Computed values

According to DFT (PBEsol), B2 MgTl [Pm-3m, #221] (+0.75% equibiaxial strain in (001)) has a density of 7.956 g/cm³, a mean distance to the nearest neighbour of 3.142 Å, a shortest distance from Mg to its first shell of neighbours of 3.142 Å, a longest distance from Mg to its first shell of neighbours of 3.142 Å and a strain normal to the (001) plane of -0.567 %.
According to DFT (r2SCAN), Cs2Ni3TiF12 [R-3m, #166] has a largest spin moment on one atom of 1.760 μB.